Computed values

| Crystal | Symmetry | Case | Method | Near-Fermi-level density of states (DOS, window half-width ≈ 0.4 eV) [states/eV per atom] |
|---|---|---|---|---|
| InSe | Pmmn | Pb substituting for In (6-fold site), 1 in 12 | DFT (LDA) | 0.180 |
| Pd3Nb6S16Br2 | Cm, #8 | near configuration | optB88-vdW | 0.227 |